Simulation summary

thermal ALD cycle Mo(CO)6/purge/O2/purge/H2/purge for Mo growth on Mo(321) (doses: 10 Pa for 2 s then 100 Pa for 10 s then 100 Pa for 10 s, with 5 s purges) was studied in a mean-field microkinetic model on RPBE//rev-vdW-DF2 (worse than guessing on published processes) (remark: this model missed its lab check; every site acts as a step edge in the model; the model has no sink for the precursor's carbon, so any that stays limits growth; saturation is unsure, as dense layers rebuild the surface; unlimited, CVD-like growth from an endless supply of gas, with solid Mo4O11 favoured), where its net Mo loading per cycle at T = 100 °C equals 350 atoms/nm² and its net Mo loading per cycle at T = 200 °C equals 140000 atoms/nm².